Calculated properties

Within rev-vdW-DF2//r2SCAN+rVV10, the etch step (*Si)3Si• + IF5(g) → (*Si)3SiF + IF4(g) (the dangling bond taking F from IF5) on Si(111), with one H on each top Si atom (1.15 nm² cell) (remark: r2SCAN+rVV10 missed its lab check on barriers; a state is metallic, and so sensitive to the k-mesh; semilocal DFT tends to lower or remove radicals' barriers) is found to have a reverse barrier height measured from the adsorbed product state of 2.33 eV and an overall reaction barrier, taken as the greatest climb from any state to a later one on the energy profile including desorption of 0.80 eV. A Si dangling bond (backed by two Si and one Ge, a model of the Pb1 centre) near the interface of SiO2/Si0.75Ge0.25(001) strained to Si (1.0 Å into the Si0.75Ge0.25 from interface 1, total charge -1, reaction: Si-H → bare Si + H in a nearby bond) was studied in r²SCAN (remark: one path at one site in one model; the products have a lower arrangement; the same calculation in HSE06 missed its lab check), where its Ea,rev equals 0.38 eV. The reaction O-Co(C5H5)* + HCOOH → O-Co(O2CH)* + CpH (co-reactant's ligand exchange; following O-H* + CoCp2 → O-Co(C5H5)* + CpH; the grafted Co is bonded to one O and one OH of the surface) on SiO2(101) surface (α-cristobalite) bearing 4.9 OH/nm² as single silanols (1.63 nm² supercell) was studied in RPBE//r2SCAN+rVV10 (remark: r2SCAN+rVV10 missed its lab check on barriers; a lower path may exist; a spin crossing wasn't calculated; the reference surface isn't in its lowest form), where its activation energy of the reverse reaction starting from the adsorbed products equals 0.21 eV. an unsaturated bond on a Si atom bonded to three other Si atoms, close to the interface of HfSiO4 on Si(001) (0.6 Å into the Si from interface 1, the upper (001) face of Si against HfSiO4, total charge +1, reaction: Si-H + H in a bond of the channel → bare Si + H2) was studied in r²SCAN (remark: one path at one site in one model; the H2 is bound to the site; the same calculation in HSE06 missed its lab check), where its Ea,rev equals 0.44 eV. Within rev-vdW-DF2//r2SCAN+rVV10, the etch step *Al + *OH + HI(g) → *Al-I + H2O(g) (HI turning OH into H2O) on amorphous Al2O3 with a surface OH concentration of 7.2 × 10¹⁴ cm⁻² (1.11 nm² supercell) (remark: not checked against measurements; a higher saddle may lie on the way; a lower path may exist; one patch of a glass that a learned potential made; other bonds change too; the saddle covers only a later part of the step; the saddle covers only part of the step; the surface is metastable, as it has a lower form) is found to have an Ea,rev (from the adsorbed products) of 0.08 eV. Within HISS, an As dangling-bond defect (two Ga back bonds) in the near-interface region of the Al₂O₃/GaAs(001) stack with As-terminated GaAs (0.7 Å into the GaAs from interface 1, the upper As-terminated (001) face of GaAs against Al2O3, total charge 0, reaction: As-H → bare As + H on a nearby anion) (remark: one path at one site in one model; the atom ends bonded to another, not bare; not checked against measurements) is found to have an Ea,rev of 0.38 eV and an energy of reaction (final minus initial state) of 1.16 eV. Within RPBE, Si3≡C• adatom over a second-layer C near the polar-face SiO2/4H-SiC interface (0.5 Å into the amorphous SiO2 from interface 1, the Si face, (0001), of 4H-SiC against SiO2, total charge 0, reaction: C• + HF → C-F + H) (remark: one path at one site in one model; a route with other bond changes is lower; the released atom ends up bonded, not free; an end point may not be fully relaxed; the climb out of an intermediate well exceeds this barrier; more than one step, with one saddle converged; not checked against measurements) is found to have an Ea,rev of 1.75 eV. the •Ga≡N3 defect near the interface of SiO2 on polar-face GaN (0.7 Å into the GaN from interface 1, the Ga face, (0001), of GaN against SiO2, total charge 0, reaction: among the atoms of Ga-H + H′2, a step that breaks Ga-O, Ga-H and H-H and forms Ga-H and H-H) was studied in HSE (remark: one path at one site in one model; a more direct path may be much lower; the products have a lower arrangement; not checked against measurements), where its Ea,rev equals 0.30 eV.